Computed values

| Crystal | System | Theory | Remark | Stable defect charge at E_F − E_V = 0, with E_V that of GaN [e] | Stable charge state for the Fermi level at the GaN conduction band minimum [e] |
|---|---|---|---|---|---|
| O on N's site with added H near the interface of pseudomorphic Al0.25Ga0.75N on GaN(0001) | 4.2 Å inside GaN from interface 1, Al0.25Ga0.75N/GaN on the (0001) Ga face | HSE06 | one site in one model; shallow levels aren't counted; the passivant doesn't stay bonded at the defect | 2 | 0.00 |
| a Ga dangling bond (backed by three N) with added NH2 near the interface of HfO2 on GaN(0001) | 0.7 Å into the GaN from interface 1, the Ga face, (0001), of GaN against HfO2 | HSE06 | one site in one model; shallow levels aren't counted; a lower structure may be missing; the passivant also bonds to other atoms; its depth differs with its charge | 2 | 0.00 |
| N vacancy near the Si3N4/GaN interface, polar faces of GaN | 1.5 Å into amorphous Si3N4 from interface 1 (Ga face, (0001), of GaN) | HISS | one site in one model; shallow levels aren't counted; the defect moves or rebonds away from this site | 1 | -1 |
| V_O + H near the SiO2/GaN(1-100) interface | depth in a-SiO2 = 0.7 Å, relative to interface 1 | HSE06 | one site in one model; shallow levels aren't counted; the passivant doesn't stay bonded at the defect | 3 | 1 |
| V_Ga near the Al2SiO5/GaN(0001) interface | 1.5 Å inside GaN from its N-polar (000-1) interface with Al2SiO5 (interface 2), bonded to 4 N | HSE06 | one site in one model; shallow levels aren't counted; the defect moves or rebonds away from this site; includes a wider rearrangement of the stack | 4 | -3 |
| V_GaH_3 complex near the Al2O3/GaN(0001) interface | 3.4 Å inside GaN from interface 1, Al2O3/GaN on the (0001) Ga face | HSE06 | one site in one model; shallow levels aren't counted; includes a wider rearrangement of the stack | 2 | 0.00 |
| missing aluminum atom near the interface of Al0.5Ga0.5N coherently grown on GaN(0001) | in Al0.5Ga0.5N, 1.6 Å from interface 1 (GaN (0001), Ga face, against Al0.5Ga0.5N), 4 N first neighbours | HSE06 | one site in one model; shallow levels aren't counted; the defect moves or rebonds away from this site | 3 | -3 |